## PbSnMg2S2Se2 (No. 8), -2% [001] uniaxial strain
GGA-PBEsol results
lowest optical phonon at the zone centre (negative if imaginary): 54.75 cm⁻¹

## FeMn5 (No. 189), shear strain of +1.12% between the [11-20] and [1-100] directions
MEAM (force field) results
lowest optical phonon at the zone centre (negative if imaginary): 113.9 cm⁻¹

## Mo3Co (No. 71), +1% [001] uniaxial strain, lateral dimensions fixed
EAM (force field) results
lowest optical phonon at the zone centre (negative if imaginary): 135.5 cm⁻¹

## LiAgPb2I6 (R3), at 6 GPa
GGA-PBEsol results
lowest optical phonon at the zone centre (negative if imaginary): 32.91 cm⁻¹
mean electronic relative permittivity: 7.786
long-wavelength refractive index (mean over directions): 2.790

## GaB2N2P (I-4m2)
r2SCAN meta-GGA results
lowest optical phonon at the zone centre (negative if imaginary): 215.4 cm⁻¹
mean lattice thermal conductivity at 300 K: 31.36 W/(m K)
lattice thermal conductivity across the c axis at 300 K: 37.32 W/(m K)
mean lattice thermal conductivity at 300 K with a single isotope of each element: 32.97 W/(m K)

## Ge5Si7 (No. 156)
GGA-PBEsol results
lowest optical phonon at the zone centre (negative if imaginary): 48.29 cm⁻¹
mean lattice thermal conductivity at 300 K: 45.08 W/(m K)
lattice thermal conductivity across the c axis at 300 K: 53.98 W/(m K)
mean lattice thermal conductivity at 300 K with a single isotope of each element: 51.64 W/(m K)

## Ga2AlB3N2P4 (Cm), -0.75% biaxial strain in the (001) plane
r2SCAN meta-GGA results
lowest optical phonon at the zone centre (negative if imaginary): 96.83 cm⁻¹

## Bi2S2Se (No. 166), +0.8% [1-100] uniaxial strain
PET-OMat-S+D3(BJ) (machine-learned potential) results
lowest optical phonon at the zone centre (negative if imaginary): 41.39 cm⁻¹

## NiPd7 (No. 225)
MACE-MPA-0 (machine-learned potential) results
lowest optical phonon at the zone centre (negative if imaginary): 70.64 cm⁻¹

## copper(I) tetracyanoborate (No. 215)
r2SCAN meta-GGA results
lowest optical phonon at the zone centre (negative if imaginary): 82.48 cm⁻¹
mean electronic relative permittivity: 3.121
long-wavelength refractive index (mean over directions): 1.766
birefringence (extraordinary less ordinary index): 0.000

## B4N2AsP (Pm)
r2SCAN meta-GGA results
lowest optical phonon at the zone centre (negative if imaginary): 174.4 cm⁻¹

## SrCuSbF (P4/nmm)
HSE06 hybrid DFT results
lowest optical phonon at the zone centre (negative if imaginary): 68.56 cm⁻¹